Relaxed structures from a DFT study of Zn at the coincidence interface of Mo(110) with Ti-terminated TiN(111)

They can include metastable forms and reference structures, such as a clean host or a free molecule. Learned potentials proposed many of the starting structures, and made any amorphous part.

A periodic cell (Mo83N39Ti52Zn), relaxed in r2SCAN with the first 40 atoms held:
175
Lattice="7.2762 2.5725 0 -1.819 12.8626 0 1.4082 1.3979 23.1221" pbc="T T T"
N 3.259 3.461 18.85
N 6.189 3.461 18.849
N 0.016 13.747 18.849
N 1.681 6.017 18.855
N 4.643 6.024 18.851
N 7.595 6.029 18.851
N 3.031 8.578 18.867
N 5.992 8.583 18.862
N 7.358 11.148 18.868
N 1.496 11.155 18.86
N 4.421 11.15 18.865
N 2.935 13.741 18.851
N 5.852 13.734 18.855
Ti 1.846 2.611 20.042
Ti 4.768 2.605 20.049
Ti 3.209 5.189 20.025
Ti 6.176 5.189 20.032
Ti 1.546 7.737 20.031
Ti 4.521 7.745 20.024
Ti 7.502 7.755 20.022
Ti 2.92 10.304 20.05
Ti 5.861 10.306 20.041
Ti -0.001 10.304 20.053
Ti 1.472 12.885 20.053
Ti 4.369 12.88 20.054
Ti 5.852 15.462 20.052
Mo 3.229 3.897 22.427
Mo 5.931 3.897 22.409
Mo 2.426 6.517 22.389
Mo 5.132 6.501 22.402
Mo 7.82 6.482 22.423
Mo 1.534 9.121 22.399
Mo 4.26 9.118 22.399
Mo 6.982 9.105 22.392
Mo 0.562 11.66 22.371
Mo 3.323 11.675 22.378
Mo 6.073 11.687 22.39
Mo -0.437 14.193 22.389
Mo 2.311 14.204 22.375
Mo 5.072 14.217 22.37
Mo 0.968 1.248 1.495
Mo 0.072 3.828 1.529
Mo 2.791 3.825 1.517
Mo 5.517 3.821 1.509
Mo 1.91 6.4 1.511
Mo 4.631 6.399 1.521
Mo 0.992 8.98 1.472
Mo 3.728 8.976 1.484
Mo 6.459 8.974 1.494
Mo 0.066 11.547 1.472
Mo 2.801 11.55 1.466
Mo 5.534 11.552 1.471
Mo 1.879 14.11 1.489
Mo 4.61 14.115 1.476
Mo 1.907 2.539 3.73
Mo 4.63 2.542 3.72
Mo 0.994 5.116 3.725
Mo 3.725 5.114 3.732
Mo 6.455 5.112 3.731
Mo 0.087 7.69 3.713
Mo 2.812 7.688 3.713
Mo 5.538 7.693 3.726
Mo -0.821 10.261 3.704
Mo 1.908 10.262 3.709
Mo 4.636 10.263 3.709
Mo 0.992 12.835 3.707
Mo 3.723 12.834 3.707
Mo 5.54 15.403 3.721
Mo 1.011 8.981 5.936
Mo 3.737 8.983 5.943
Mo 6.472 8.981 5.948
Mo 0.105 11.554 5.945
Mo 2.828 11.555 5.944
Mo 5.557 11.556 5.933
Mo 4.65 14.127 5.949
Mo 1.014 1.259 5.965
Mo 0.097 3.834 5.962
Mo 2.826 3.833 5.962
Mo 5.555 3.833 5.966
Mo 1.913 6.415 5.963
Mo 4.646 6.407 5.957
Mo 1.932 14.114 5.971
Mo -0.761 10.3 8.132
Mo 4.657 10.256 8.142
Mo 1.933 2.546 8.196
Mo 4.663 2.55 8.19
Mo 1.009 5.116 8.18
Mo 3.737 5.113 8.191
Mo 6.473 5.116 8.197
Mo 0.071 7.721 8.185
Mo 2.823 7.691 8.151
Mo 5.548 7.69 8.172
Mo 1.947 10.268 8.158
Mo 1.043 12.846 8.189
Mo 3.808 12.827 8.201
Mo 5.585 15.423 8.187
Mo 1.071 1.274 10.413
Mo 2.816 3.817 10.407
Mo 5.573 3.835 10.412
Mo 1.888 6.38 10.38
Mo 4.597 6.374 10.386
Mo 7.343 6.371 10.395
Mo 6.456 8.933 10.388
Mo 1.081 8.99 10.376
Mo 3.75 9.004 10.4
Mo 0.186 11.56 10.383
Mo 2.908 11.594 10.372
Zn 5.639 11.619 10.401
Mo 2.004 14.135 10.405
Mo 4.739 14.19 10.369
Ti 1.808 2.599 12.728
Ti 4.701 2.599 12.727
Ti 0.329 5.175 12.734
Ti 3.265 5.18 12.729
Ti 6.183 5.176 12.728
Ti 4.645 7.746 12.749
Ti 5.953 10.283 12.738
Ti 1.413 12.885 12.739
Ti 4.313 12.885 12.706
Ti 5.783 15.452 12.723
Ti 1.665 7.74 12.753
Ti 0.027 10.306 12.757
Ti 2.966 10.292 12.773
N 3.249 1.74 13.933
N 1.766 4.332 13.916
N 4.691 4.324 13.921
N 7.611 4.316 13.926
N 0.19 6.903 13.908
N 3.159 6.904 13.914
N 6.108 6.906 13.911
N 1.548 9.457 13.94
N 4.509 9.467 13.919
N 0 12.021 13.933
N 2.929 12.025 13.933
N 5.863 12.029 13.883
N 4.348 14.595 13.924
Ti 3.216 3.465 15.128
Ti 6.143 3.461 15.127
Ti 1.686 6.046 15.129
Ti 4.63 6.044 15.13
Ti 7.562 6.04 15.127
Ti 0.11 8.605 15.124
Ti 3.073 8.609 15.139
Ti 6.019 8.614 15.133
Ti 1.499 11.169 15.137
Ti 4.451 11.177 15.122
Ti -0.03 13.743 15.129
Ti 2.902 13.743 15.124
Ti 5.832 13.732 15.113
N 1.787 2.599 16.384
N 4.715 2.598 16.386
N 3.189 5.172 16.38
N 6.131 5.17 16.382
N 1.616 7.742 16.388
N 4.571 7.742 16.387
N 7.521 7.743 16.382
N 0.055 10.31 16.394
N 3.001 10.312 16.396
N 5.942 10.313 16.39
N 1.471 12.885 16.394
N 4.4 12.882 16.393
N 5.821 15.457 16.389
Ti 1.746 4.311 17.648
Ti 3.119 6.872 17.643
Ti 6.071 6.879 17.642
Ti 1.556 9.435 17.648
Ti 4.497 9.438 17.648
Ti 7.443 9.441 17.642
Ti 5.9 12.013 17.648
Ti 4.691 4.314 17.651
Ti 7.629 4.316 17.655
Ti 0.043 12.02 17.653
Ti 2.971 12.016 17.651
Ti 1.467 14.603 17.656
Ti 4.396 14.598 17.651

A periodic cell (Mo83N39Ti52Zn), relaxed in r2SCAN with the first 40 atoms held:
175
Lattice="7.2762 2.5725 0 -1.819 12.8626 0 1.4082 1.3979 23.1221" pbc="T T T"
N 3.259 3.461 18.85
N 6.189 3.461 18.849
N 0.016 13.747 18.849
N 1.681 6.017 18.855
N 4.643 6.024 18.851
N 7.595 6.029 18.851
N 3.031 8.578 18.867
N 5.992 8.583 18.862
N 7.358 11.148 18.868
N 1.496 11.155 18.86
N 4.421 11.15 18.865
N 2.935 13.741 18.851
N 5.852 13.734 18.855
Ti 1.846 2.611 20.042
Ti 4.768 2.605 20.049
Ti 3.209 5.189 20.025
Ti 6.176 5.189 20.032
Ti 1.546 7.737 20.031
Ti 4.521 7.745 20.024
Ti 7.502 7.755 20.022
Ti 2.92 10.304 20.05
Ti 5.861 10.306 20.041
Ti -0.001 10.304 20.053
Ti 1.472 12.885 20.053
Ti 4.369 12.88 20.054
Ti 5.852 15.462 20.052
Mo 3.229 3.897 22.427
Mo 5.931 3.897 22.409
Mo 2.426 6.517 22.389
Mo 5.132 6.501 22.402
Mo 7.82 6.482 22.423
Mo 1.534 9.121 22.399
Mo 4.26 9.118 22.399
Mo 6.982 9.105 22.392
Mo 0.562 11.66 22.371
Mo 3.323 11.675 22.378
Mo 6.073 11.687 22.39
Mo -0.437 14.193 22.389
Mo 2.311 14.204 22.375
Mo 5.072 14.217 22.37
Mo 0.944 1.239 1.494
Mo 0.046 3.819 1.527
Mo 2.765 3.816 1.518
Mo 5.489 3.816 1.509
Mo 1.882 6.391 1.513
Mo 4.602 6.391 1.523
Mo 0.97 8.969 1.474
Mo 3.704 8.969 1.484
Mo 6.431 8.966 1.493
Mo 0.041 11.539 1.47
Mo 2.776 11.543 1.467
Mo 5.512 11.544 1.472
Mo 1.855 14.102 1.488
Mo 4.584 14.107 1.474
Mo 1.859 2.53 3.728
Mo 4.584 2.53 3.722
Mo 0.946 5.101 3.724
Mo 3.678 5.104 3.734
Mo 6.408 5.1 3.727
Mo 0.041 7.678 3.718
Mo 2.765 7.678 3.72
Mo 5.495 7.677 3.726
Mo -0.868 10.25 3.699
Mo 4.59 10.249 3.71
Mo 1.862 10.25 3.705
Mo 0.946 12.821 3.707
Mo 3.68 12.819 3.706
Mo 5.493 15.393 3.716
Mo 0.936 8.963 5.938
Mo 3.668 8.959 5.938
Mo 2.754 11.532 5.942
Mo 5.487 11.533 5.937
Mo 4.581 14.105 5.947
Mo 0.944 1.244 5.957
Mo 0.023 3.826 5.974
Mo 2.756 3.818 5.968
Mo 5.49 3.817 5.963
Mo 1.847 6.389 5.953
Mo 4.578 6.387 5.956
Mo 6.399 8.962 5.952
Mo 0.038 11.527 5.953
Mo 1.856 14.105 5.954
Mo 2.713 7.648 8.147
Mo -0.878 10.252 8.142
Mo 1.851 2.527 8.196
Mo 4.583 2.533 8.191
Mo 0.915 5.098 8.198
Mo 3.653 5.09 8.191
Mo 6.396 5.097 8.193
Mo 0 7.675 8.159
Mo 5.425 7.686 8.202
Mo 1.874 10.219 8.184
Mo 4.562 10.252 8.152
Mo 0.942 12.828 8.166
Mo 3.68 12.827 8.16
Mo 5.496 15.401 8.18
Mo 0.989 1.267 10.408
Mo 2.735 3.818 10.411
Mo 5.508 3.818 10.41
Mo 4.522 6.339 10.371
Mo 1.792 6.393 10.395
Mo 7.263 6.383 10.402
Mo 0.79 8.94 10.382
Zn 3.538 8.913 10.441
Mo 6.313 8.909 10.389
Mo 5.4 11.489 10.396
Mo 0.062 11.562 10.357
Mo 2.728 11.585 10.36
Mo 1.916 14.143 10.396
Mo 4.652 14.14 10.374
Ti 1.809 2.596 12.726
Ti 4.704 2.591 12.728
Ti 0.365 5.175 12.733
Ti 3.281 5.179 12.722
Ti 6.189 5.168 12.725
Ti 4.703 7.733 12.717
Ti 1.427 12.877 12.735
Ti 4.378 12.87 12.747
Ti 5.789 15.446 12.729
Ti 1.717 7.745 12.762
Ti 0.074 10.298 12.753
Ti 3.051 10.322 12.756
Ti 6.053 10.319 12.774
N 3.261 1.734 13.932
N 1.784 4.325 13.919
N 4.703 4.319 13.922
N 7.619 4.313 13.928
N 0.249 6.899 13.92
N 3.195 6.902 13.911
N 6.131 6.903 13.908
N 1.599 9.47 13.918
N 4.57 9.474 13.894
N 0.02 12.021 13.93
N 2.959 12.021 13.928
N 5.913 12.033 13.93
N 4.366 14.593 13.931
Ti 3.227 3.462 15.126
Ti 6.154 3.454 15.125
Ti 1.713 6.045 15.132
Ti 4.648 6.042 15.126
Ti 7.577 6.038 15.13
Ti 0.163 8.611 15.139
Ti 3.108 8.617 15.122
Ti 6.039 8.615 15.121
Ti 1.528 11.17 15.131
Ti 4.477 11.169 15.132
Ti -0.014 13.743 15.126
Ti 2.918 13.739 15.126
Ti 5.859 13.737 15.13
N 1.796 2.598 16.385
N 4.724 2.596 16.388
N 3.205 5.169 16.382
N 6.14 5.169 16.382
N 1.643 7.742 16.388
N 4.589 7.742 16.38
N 7.537 7.742 16.381
N 0.074 10.313 16.399
N 3.019 10.31 16.393
N 5.967 10.313 16.392
N 1.482 12.884 16.394
N 4.414 12.883 16.396
N 5.831 15.458 16.392
Ti 1.752 4.31 17.65
Ti 3.125 6.875 17.64
Ti 6.078 6.881 17.642
Ti 1.567 9.437 17.646
Ti 4.506 9.437 17.645
Ti 7.451 9.44 17.643
Ti 4.696 4.313 17.652
Ti 7.633 4.315 17.654
Ti 0.051 12.021 17.653
Ti 2.978 12.016 17.651
Ti 5.907 12.013 17.651
Ti 1.471 14.602 17.654
Ti 4.4 14.598 17.654

A periodic cell (Mo83N39Ti52Zn), relaxed in r2SCAN with the first 40 atoms held:
175
Lattice="7.2762 2.5725 0 -1.819 12.8626 0 1.4082 1.3979 23.1221" pbc="T T T"
N 3.259 3.461 18.85
N 6.189 3.461 18.849
N 0.016 13.747 18.849
N 1.681 6.017 18.855
N 4.643 6.024 18.851
N 7.595 6.029 18.851
N 3.031 8.578 18.867
N 5.992 8.583 18.862
N 7.358 11.148 18.868
N 1.496 11.155 18.86
N 4.421 11.15 18.865
N 2.935 13.741 18.851
N 5.852 13.734 18.855
Ti 1.846 2.611 20.042
Ti 4.768 2.605 20.049
Ti 3.209 5.189 20.025
Ti 6.176 5.189 20.032
Ti 1.546 7.737 20.031
Ti 4.521 7.745 20.024
Ti 7.502 7.755 20.022
Ti 2.92 10.304 20.05
Ti 5.861 10.306 20.041
Ti -0.001 10.304 20.053
Ti 1.472 12.885 20.053
Ti 4.369 12.88 20.054
Ti 5.852 15.462 20.052
Mo 3.229 3.897 22.427
Mo 5.931 3.897 22.409
Mo 2.426 6.517 22.389
Mo 5.132 6.501 22.402
Mo 7.82 6.482 22.423
Mo 1.534 9.121 22.399
Mo 4.26 9.118 22.399
Mo 6.982 9.105 22.392
Mo 0.562 11.66 22.371
Mo 3.323 11.675 22.378
Mo 6.073 11.687 22.39
Mo -0.437 14.193 22.389
Mo 2.311 14.204 22.375
Mo 5.072 14.217 22.37
Mo 0.944 1.243 1.496
Mo 0.048 3.821 1.525
Mo 2.768 3.817 1.522
Mo 5.492 3.819 1.502
Mo 1.886 6.393 1.511
Mo 4.607 6.393 1.525
Mo 0.971 8.974 1.478
Mo 3.706 8.968 1.481
Mo 6.435 8.966 1.496
Mo 0.043 11.541 1.471
Mo 2.779 11.543 1.466
Mo 5.513 11.543 1.465
Mo 1.856 14.104 1.487
Mo 4.587 14.109 1.479
Mo 1.859 2.531 3.725
Mo 4.59 2.533 3.721
Mo 0.951 5.105 3.731
Mo 3.683 5.103 3.734
Mo 6.419 5.096 3.74
Mo 0.045 7.682 3.714
Mo 2.771 7.68 3.719
Mo 5.5 7.68 3.721
Mo -0.866 10.252 3.702
Mo 1.87 10.251 3.699
Mo 4.588 10.259 3.715
Mo 0.95 12.824 3.699
Mo 3.685 12.824 3.699
Mo 5.492 15.396 3.715
Mo 0.944 8.964 5.935
Mo 3.681 8.962 5.937
Mo 0.029 11.528 5.913
Mo 5.493 11.537 5.93
Mo 1.873 14.123 5.92
Mo 4.587 14.111 5.938
Mo 0.974 1.231 5.992
Mo 0.028 3.819 5.958
Mo 2.766 3.821 5.963
Mo 5.494 3.82 5.961
Mo 1.854 6.39 5.958
Mo 4.582 6.392 5.962
Mo 6.403 8.963 5.951
Mo 2.742 11.555 5.961
Mo 1.862 10.231 8.133
Mo -0.848 10.283 8.144
Mo 4.572 10.26 8.139
Mo 3.712 12.823 8.146
Mo 4.56 2.502 8.188
Mo 1.836 2.562 8.19
Mo 0.924 5.099 8.188
Mo 3.668 5.095 8.194
Mo 6.388 5.088 8.201
Mo 0.004 7.684 8.156
Mo 2.735 7.676 8.167
Mo 5.467 7.676 8.182
Zn 0.958 12.847 8.168
Mo 5.469 15.399 8.183
Mo 2.726 11.587 10.302
Mo 1.022 1.244 10.376
Mo 2.744 3.808 10.41
Mo 5.51 3.827 10.418
Mo 1.773 6.348 10.381
Mo 4.511 6.356 10.39
Mo 7.261 6.367 10.407
Mo 3.589 8.935 10.39
Mo 6.318 8.928 10.383
Mo 0.858 8.955 10.396
Mo 0.026 11.542 10.372
Mo 5.433 11.533 10.393
Mo 1.936 14.145 10.408
Mo 4.645 14.146 10.379
Ti 1.808 2.596 12.725
Ti 4.71 2.598 12.733
Ti 0.352 5.175 12.733
Ti 3.279 5.176 12.727
Ti 6.189 5.172 12.725
Ti 4.687 7.747 12.74
Ti 3.046 10.3 12.735
Ti 1.432 12.883 12.732
Ti 4.377 12.865 12.742
Ti 5.79 15.448 12.725
Ti 1.725 7.743 12.75
Ti 0.069 10.287 12.769
Ti 6.027 10.307 12.761
N 3.262 1.737 13.927
N 1.782 4.324 13.918
N 4.701 4.322 13.925
N 7.62 4.313 13.924
N 0.242 6.901 13.914
N 3.191 6.904 13.911
N 6.129 6.903 13.914
N 1.597 9.463 13.923
N 4.553 9.469 13.915
N 0.019 12.02 13.925
N 2.956 12.024 13.918
N 5.906 12.028 13.931
N 4.368 14.592 13.927
Ti 3.228 3.46 15.129
Ti 6.157 3.456 15.125
Ti 1.71 6.042 15.132
Ti 4.646 6.042 15.13
Ti 7.576 6.037 15.127
Ti 0.149 8.606 15.14
Ti 3.097 8.615 15.132
Ti 6.046 8.615 15.135
Ti 1.527 11.171 15.13
Ti 4.473 11.174 15.133
Ti -0.012 13.74 15.123
Ti 2.92 13.74 15.123
Ti 5.858 13.742 15.131
N 1.796 2.597 16.384
N 4.724 2.596 16.388
N 3.203 5.169 16.382
N 6.14 5.169 16.383
N 1.638 7.74 16.39
N 4.587 7.741 16.385
N 7.535 7.741 16.382
N 0.074 10.312 16.398
N 3.015 10.312 16.395
N 5.962 10.313 16.394
N 1.482 12.884 16.393
N 4.412 12.883 16.395
N 5.831 15.458 16.391
Ti 1.75 4.311 17.648
Ti 3.125 6.874 17.642
Ti 6.077 6.879 17.643
Ti 1.566 9.437 17.648
Ti 4.505 9.437 17.645
Ti 7.451 9.441 17.643
Ti 2.976 12.016 17.649
Ti 5.907 12.012 17.649
Ti 4.695 4.313 17.651
Ti 7.634 4.313 17.653
Ti 0.05 12.02 17.652
Ti 1.471 14.602 17.655
Ti 4.399 14.597 17.653

A slab (Mo83N39Ti52Zn, net moment 8.1 μB), relaxed in r2SCAN with the first 40 atoms held:
175
Lattice="7.2762 2.5725 0 -1.819 12.8626 0 0 0 33.65" pbc="T T F"
N 1.835 0.884 12.577
N 0.319 3.456 12.578
N 3.259 3.461 12.578
N 6.189 3.461 12.577
N 1.681 6.017 12.583
N 4.643 6.024 12.578
N 0.082 8.575 12.595
N 3.031 8.578 12.595
N 5.992 8.583 12.59
N -1.424 11.161 12.583
N 1.496 11.155 12.588
N 4.421 11.15 12.592
N 2.935 13.741 12.579
Ti 1.846 2.611 13.77
Ti 4.768 2.605 13.777
Ti 0.226 5.182 13.75
Ti 3.209 5.189 13.752
Ti 6.176 5.189 13.76
Ti 1.546 7.737 13.759
Ti 4.521 7.745 13.751
Ti -0.001 10.304 13.781
Ti 2.92 10.304 13.777
Ti 5.861 10.306 13.769
Ti -1.424 12.889 13.78
Ti 1.472 12.885 13.781
Ti 4.369 12.88 13.781
Mo 1.382 1.33 16.116
Mo 5.931 3.897 16.137
Mo -0.294 6.532 16.12
Mo 2.426 6.517 16.117
Mo 5.132 6.501 16.129
Mo -1.203 9.114 16.118
Mo 1.534 9.121 16.127
Mo 4.26 9.118 16.127
Mo 0.562 11.66 16.099
Mo 3.323 11.675 16.106
Mo 2.311 14.204 16.103
Mo 5.072 14.217 16.098
Mo 0.544 3.909 16.151
Mo 3.229 3.897 16.155
Ti 1.795 2.604 6.501
Ti 4.732 2.603 6.501
Ti 0.252 5.179 6.5
Ti 3.193 5.178 6.5
Ti 6.132 5.177 6.5
Ti 1.647 7.751 6.501
Ti 4.588 7.751 6.5
Ti 0.105 10.322 6.503
Ti 3.043 10.323 6.503
Ti 5.983 10.323 6.502
Ti -1.427 12.893 6.502
Ti 1.509 12.894 6.502
Ti 4.445 12.894 6.503
N 0.342 1.745 7.636
N 3.278 1.745 7.637
N 1.742 4.319 7.634
N 4.68 4.318 7.635
N 0.196 6.888 7.637
N 3.137 6.89 7.636
N 6.078 6.891 7.635
N 1.591 9.459 7.639
N 4.531 9.46 7.638
N 0.055 12.032 7.641
N 2.992 12.032 7.641
N 5.929 12.031 7.641
N 4.395 14.606 7.639
Ti 1.824 0.884 8.856
Ti 0.289 3.459 8.852
Ti 3.228 3.459 8.853
Ti 6.165 3.458 8.854
Ti 1.683 6.029 8.853
Ti 4.625 6.031 8.852
Ti 0.136 8.598 8.858
Ti 3.076 8.599 8.856
Ti 6.017 8.601 8.854
Ti -1.401 11.171 8.857
Ti 1.536 11.17 8.858
Ti 4.473 11.169 8.858
Ti 2.94 13.745 8.857
N 1.789 2.6 10.114
N 4.723 2.6 10.116
N 0.242 5.168 10.114
N 3.186 5.169 10.113
N 6.127 5.171 10.113
N 1.625 7.738 10.119
N 4.571 7.739 10.116
N 0.079 10.311 10.122
N 3.017 10.31 10.122
N 5.958 10.31 10.121
N -1.441 12.889 10.118
N 1.49 12.887 10.12
N 4.422 12.885 10.121
Ti 0.354 1.743 11.386
Ti 3.289 1.742 11.387
Ti 1.744 4.309 11.38
Ti 4.69 4.313 11.383
Ti 0.168 6.869 11.377
Ti 3.118 6.873 11.376
Ti 6.07 6.878 11.377
Ti 1.562 9.44 11.381
Ti 4.5 9.439 11.379
Ti 0.05 12.024 11.384
Ti 2.976 12.02 11.382
Ti 5.905 12.016 11.382
Ti 4.4 14.601 11.385
Mo 2.362 2.638 18.341
Mo 5.092 2.639 18.332
Mo 0.579 7.793 18.338
Mo -0.348 10.372 18.32
Mo 2.387 10.372 18.323
Mo 5.123 10.371 18.333
Mo -1.271 12.932 18.319
Mo 1.46 12.938 18.317
Mo 4.192 12.944 18.314
Mo -0.369 2.641 18.354
Mo 1.464 5.22 18.373
Mo 4.181 5.221 18.359
Mo 3.302 7.796 18.36
Mo 6.022 7.795 18.366
Mo -1.258 9.077 20.548
Mo 1.46 1.357 20.561
Mo 0.56 3.93 20.568
Mo 3.288 3.925 20.571
Mo 6.01 3.931 20.557
Mo -0.354 6.51 20.567
Mo 2.376 6.508 20.57
Mo 5.106 6.503 20.571
Mo 1.465 9.084 20.563
Mo 4.194 9.082 20.561
Mo 0.559 11.651 20.556
Mo 3.29 11.65 20.554
Mo 2.371 14.218 20.56
Mo 5.103 14.221 20.56
Mo -0.355 2.637 22.807
Mo 2.37 2.645 22.794
Mo 5.099 2.639 22.8
Mo 1.465 5.217 22.795
Mo 4.193 5.215 22.799
Mo 0.559 7.796 22.795
Mo 3.287 7.793 22.793
Mo 6.014 7.792 22.791
Mo -0.348 10.368 22.795
Mo 2.382 10.364 22.788
Mo 5.106 10.372 22.801
Mo -1.268 12.935 22.79
Mo 1.466 12.934 22.782
Mo 4.201 12.934 22.787
Mo 0.546 3.93 25.028
Mo 3.275 3.929 25.039
Mo 6.008 3.925 25.032
Mo -0.349 6.505 25.032
Mo 2.374 6.504 25.039
Mo 5.098 6.503 25.034
Mo -1.257 9.082 25.029
Mo 1.475 9.079 25.036
Mo 4.204 9.078 25.025
Mo 0.548 11.637 25.001
Mo 2.385 14.232 25.002
Mo 5.105 14.221 25.031
Mo 1.49 1.335 25.055
Mo 3.262 11.672 25.052
Mo 2.32 2.681 27.138
Mo 2.43 10.328 27.136
Mo 4.256 12.912 27.136
Mo -1.325 12.956 27.137
Mo -0.367 2.635 27.155
Mo 5.072 2.586 27.158
Mo 1.464 5.23 27.165
Mo 4.199 5.198 27.151
Mo 0.551 7.81 27.15
Mo 3.285 7.779 27.164
Mo 6.013 7.791 27.154
Mo -0.323 10.419 27.156
Mo 5.116 10.372 27.154
Zn 1.467 12.935 27.336

A slab (Mo84N39Ti52Zn, net moment 6.7 μB), relaxed in r2SCAN with the first 40 atoms held:
176
Lattice="7.2762 2.5725 0 -1.819 12.8626 0 0 0 33.65" pbc="T T F"
N 1.835 0.884 12.577
N 0.319 3.456 12.578
N 3.259 3.461 12.578
N 6.189 3.461 12.577
N 1.681 6.017 12.583
N 4.643 6.024 12.578
N 0.082 8.575 12.595
N 3.031 8.578 12.595
N 5.992 8.583 12.59
N -1.424 11.161 12.583
N 1.496 11.155 12.588
N 4.421 11.15 12.592
N 2.935 13.741 12.579
Ti 1.846 2.611 13.77
Ti 4.768 2.605 13.777
Ti 0.226 5.182 13.75
Ti 3.209 5.189 13.752
Ti 6.176 5.189 13.76
Ti 1.546 7.737 13.759
Ti 4.521 7.745 13.751
Ti -0.001 10.304 13.781
Ti 2.92 10.304 13.777
Ti 5.861 10.306 13.769
Ti -1.424 12.889 13.78
Ti 1.472 12.885 13.781
Ti 4.369 12.88 13.781
Mo 1.382 1.33 16.116
Mo 5.931 3.897 16.137
Mo -0.294 6.532 16.12
Mo 2.426 6.517 16.117
Mo 5.132 6.501 16.129
Mo -1.203 9.114 16.118
Mo 1.534 9.121 16.127
Mo 4.26 9.118 16.127
Mo 0.562 11.66 16.099
Mo 3.323 11.675 16.106
Mo 2.311 14.204 16.103
Mo 5.072 14.217 16.098
Mo 0.544 3.909 16.151
Mo 3.229 3.897 16.155
Zn 1.606 11.2 4.519
Ti 1.792 2.605 6.495
Ti 4.731 2.606 6.491
Ti 0.255 5.175 6.493
Ti 3.19 5.177 6.496
Ti 6.129 5.179 6.492
Ti 4.586 7.747 6.494
Ti 1.65 7.765 6.488
Ti 0.1 10.322 6.519
Ti 3.052 10.317 6.528
Ti 5.983 10.323 6.491
Ti -1.41 12.885 6.487
Ti 1.509 12.905 6.526
Ti 4.429 12.887 6.483
N 0.34 1.742 7.627
N 3.278 1.755 7.639
N 1.742 4.317 7.633
N 4.68 4.318 7.631
N 0.198 6.889 7.627
N 3.133 6.889 7.629
N 6.077 6.892 7.631
N 1.59 9.459 7.644
N 4.54 9.455 7.64
N 0.055 12.033 7.646
N 2.993 12.033 7.648
N 5.92 12.03 7.635
N 4.398 14.606 7.625
Ti 0.288 3.458 8.848
Ti 3.229 3.458 8.85
Ti 6.165 3.458 8.847
Ti 1.683 6.03 8.849
Ti 4.625 6.031 8.848
Ti 6.017 8.601 8.85
Ti 1.823 0.887 8.857
Ti 0.135 8.596 8.856
Ti 3.076 8.597 8.858
Ti -1.404 11.171 8.855
Ti 1.534 11.169 8.875
Ti 4.477 11.17 8.859
Ti 2.941 13.748 8.857
N 1.788 2.602 10.113
N 4.723 2.602 10.114
N 0.242 5.167 10.111
N 3.186 5.17 10.111
N 6.127 5.171 10.11
N 1.625 7.738 10.117
N 4.572 7.737 10.114
N 0.077 10.31 10.124
N 3.018 10.308 10.125
N 5.958 10.308 10.121
N -1.441 12.888 10.115
N 1.49 12.89 10.121
N 4.42 12.885 10.12
Ti 0.354 1.742 11.384
Ti 3.289 1.742 11.386
Ti 1.744 4.31 11.379
Ti 4.69 4.314 11.382
Ti 0.169 6.869 11.375
Ti 3.117 6.873 11.374
Ti 6.071 6.878 11.375
Ti 1.562 9.439 11.382
Ti 4.5 9.438 11.379
Ti 0.05 12.024 11.384
Ti 2.977 12.02 11.383
Ti 5.906 12.016 11.379
Ti 4.4 14.601 11.382
Mo 2.362 2.641 18.342
Mo 5.092 2.641 18.332
Mo 0.578 7.796 18.343
Mo -0.346 10.374 18.319
Mo 2.39 10.373 18.323
Mo 5.123 10.371 18.331
Mo -1.272 12.935 18.322
Mo 1.461 12.939 18.317
Mo 4.195 12.944 18.316
Mo -0.367 2.645 18.351
Mo 1.465 5.224 18.371
Mo 4.185 5.221 18.363
Mo 3.304 7.796 18.358
Mo 6.024 7.797 18.369
Mo 1.462 1.359 20.561
Mo 0.56 3.931 20.573
Mo 3.287 3.93 20.57
Mo 6.012 3.93 20.565
Mo -0.352 6.513 20.57
Mo 2.377 6.51 20.572
Mo 5.108 6.507 20.573
Mo -1.256 9.083 20.556
Mo 1.471 9.085 20.561
Mo 4.197 9.086 20.566
Mo 0.56 11.652 20.553
Mo 3.291 11.654 20.553
Mo 2.373 14.222 20.556
Mo 5.104 14.223 20.553
Mo -0.35 2.648 22.802
Mo 2.379 2.648 22.799
Mo 5.107 2.648 22.796
Mo 1.469 5.223 22.802
Mo 4.198 5.222 22.803
Mo 0.559 7.796 22.798
Mo 3.288 7.795 22.799
Mo 6.017 7.795 22.801
Mo -0.351 10.367 22.791
Mo 2.377 10.368 22.794
Mo 5.106 10.368 22.797
Mo -1.259 12.937 22.794
Mo 1.468 12.938 22.793
Mo 4.197 12.939 22.792
Mo 1.47 1.361 25.036
Mo 0.56 3.934 25.041
Mo 3.289 3.933 25.04
Mo 6.018 3.933 25.038
Mo -0.352 6.509 25.04
Mo 2.377 6.509 25.041
Mo 5.106 6.508 25.042
Mo -1.262 9.083 25.035
Mo 1.466 9.083 25.037
Mo 4.195 9.083 25.038
Mo 0.559 11.653 25.033
Mo 3.287 11.655 25.034
Mo 2.379 14.225 25.035
Mo 5.107 14.226 25.033
Mo -0.346 2.649 27.163
Mo 2.381 2.649 27.164
Mo 5.109 2.648 27.163
Mo 1.47 5.222 27.163
Mo 4.2 5.222 27.163
Mo 0.556 7.796 27.162
Mo 3.286 7.795 27.163
Mo 6.016 7.796 27.163
Mo -0.354 10.368 27.162
Mo 2.374 10.367 27.162
Mo 5.102 10.368 27.162
Mo -1.258 12.938 27.162
Mo 1.469 12.939 27.161
Mo 4.196 12.939 27.161
